{"formula": "hexagonal Pd3Ta", "sg": "P6_3/mmc", "case": "(30-31) face", "xc": "r2SCAN", "work function [eV]": 4.83}
{"formula": "WRe3Fe4P4", "sg": "Pmc21", "case": "(210) surface, no spin", "xc": "r2SCAN", "work function [eV]": 4.72}
{"formula": "orthorhombic IrPt3Si2", "sg": "Pmn2_1", "case": "(0 1 0) face", "xc": "r2SCAN", "work function [eV]": 5.10}
{"formula": "triclinic Hf6N9Ra2", "sg": "P-1", "case": "(0 0 1) face", "xc": "r2SCAN", "work function [eV]": 2.65}
{"formula": "tetragonal B4ReTa4W", "sg": "P4/m", "case": "(2 0 1) face", "xc": "r2SCAN", "work function [eV]": 4.61}
{"formula": "orthorhombic Co4Cu3Hf4Sb4Sc3Sn3", "sg": "Imm2", "case": "(1 1 0) face, NSP calculation", "xc": "r2SCAN", "work function [eV]": 4.01}
{"formula": "tetragonal Cu2Ge2Sr", "sg": "I4/mmm", "case": "(1 1 2) face", "xc": "r2SCAN", "work function [eV]": 3.95}
{"formula": "tetragonal GeLaSc", "sg": "I4/mmm", "case": "(0 0 1) face", "xc": "r2SCAN", "work function [eV]": 2.16}